DFT results

tetragonal Al3 Co2 Cu1 [I4/mmm] | PBEsol | mean density of states in a window of roughly ±0.4 eV centred on EF: 0.506 states/eV per atom | Hill shear modulus: 87.56 GPa | Hill Young's modulus EH: 224.5 GPa | C11: 318.6 GPa | C12: 63.12 GPa | C13: 137.3 GPa
AgBC4N4 [P-43m] | GLLB-SC (remark: doubtful: the differences between the cells may be largely numerical noise or rounding) | average electron effective mass: 2.55 m₀
ZrTiCo2 [Fm-3m] | PET-OMat-S (machine-learned potential) | atomic volume: 14.8 Å³ per atom
monoclinic As1 B2 Sb1 [Cm], +2% uniaxial strain along [100] | HSE06 | lattice constant a: 13.41 Å | unit-cell parameter b: 3.516 Å | lattice parameter c: 8.415 Å | crystallographic density Dx: 5.705 g/cm3 | nearest-neighbor distance averaged over all atoms: 2.125 Å | shortest bond length from As to its first coordination sphere: 2.035 Å
cubic Pb2ScNbO6 | TASK | hole eff. mass (directional harmonic avg.): 0.813 m₀
triclinic C4H6Cl10Ge4 [P-1], -0.5% uniaxial strain along [010] | HSE06+D3 | distance from carbon to the furthest atom in its first coordination sphere: 1.097 Å | average lateral strain: -0.141 %
tetragonal Al1 Co3 Mo2 [P4/mmm], on the lattice of Ti3Mo2Al | PBEsol+SOC | mean density of states in a window of roughly ±0.2 eV centred on EF: 1.171 states/eV per atom | largest local magnetic moment (spin contribution): 1.651 μB | maximum magnitude of the site-projected orbital moment: 0.105 μB
tetragonal Cu2 In1 U2 [P4/mbm] | LDA (remark: not the ground state) | mean density of states in a window of roughly ±0.2 eV centred on EF: 2.098 states/eV per atom | spin polarization ratio near the Fermi energy: 55.90 % | largest local magnetic moment (spin contribution): 1.953 μB
cubic N12 P6 S1 Zn4 [I-43m], -1.5% uniaxial strain along [111] | r²SCAN | atomic volume: 11.8 Å³ per atom
rhombohedral Sb2 Se2 Te1 [R-3m], at 0.5 GPa | HSE06+D3 | calculated Eg: 0.71 eV
Fe6BSi2 [P-62m] | HSE06 | mean density of states in a window of roughly ±0.2 eV centred on EF: 0.291 states/eV per atom | spin polarization ratio near the Fermi energy: -37.95 % | largest local magnetic moment (spin contribution): 2.735 μB
orthorhombic Fe4 Ni1 Pt3 [Pmmm] | PET-OMat-S (machine-learned potential) (remark: without LO-TO splitting) | top zone-centre optical mode: 237 cm^-1